rVV10 predicts that a 2D sheet of Hf3 S2 Se6 Ti1 (C2/m, monoclinic) (1-layer slab) has a valence band maximum below the vacuum level of 5.6 eV.
PBE0+SOC gives C1 In2 S1 (P$\bar{4}$m2, tetragonal) a cell volume per atom of 21 Å³/atom.
DFT (PBEsol) predicts that a Zn atom occupying a Ta lattice site in theta-tantalum nitride (P$\bar{6}$m2, hexagonal) (on 1 of 18 sublattice sites) has an electronic density of states near the Fermi level (within about 0.4 eV) of 0.212 states/eV per atom.
HSE06 hybrid DFT gives the Fe1 Ir2(11$\bar{2}$0) surface (P$\bar{3}$m1, trigonal) (4.0 Å slab) an electronic density of states near the Fermi level (within about 0.2 eV) of 0.377 states/eV per atom, a spin polarisation near the Fermi level of -8.67 % and a largest on-site spin moment of 3.570 Bohr magnetons.
DFT-LDA predicts that a sheet of CoSeBr (C2/m) (4 layers) has a conduction band minimum below the vacuum level of 4.8 eV.
DFT-LDA gives Cu substituting for Mo in 2H-MoS2 (P63/mmc) (25% Cu) (remark: doubtful) a net spin magnetisation per cell of 0.296 Bohr magnetons and a largest on-site spin moment of 0.113 Bohr magnetons.
HISS gives a sheet of CrPS3Te (C2/m) (1 layer) a net magnetization of 0.5 μB/atom.
PET-MAD-S 1.6 (machine-learned potential) gives As1 Ba8 H4 Sb3 (I4mm, tetragonal) an arithmetic mean of the Voigt and Reuss shear moduli of 20.14 GPa, a Hill-averaged Young's modulus of 49.87 GPa, a Γ-point frequency of the computational cell's topmost phonon branch of 882.5 cm^-1, a Ba$_{2}$SbH–Ba$_{2}$AsH mixing energy (P4/nmm endmembers as reference) of 5.369 meV/atom, a Poisson's ratio (Hill) of 0.238 and a polycrystalline longitudinal elastic wave velocity v$_{l}$ of 3.386 km s⁻¹.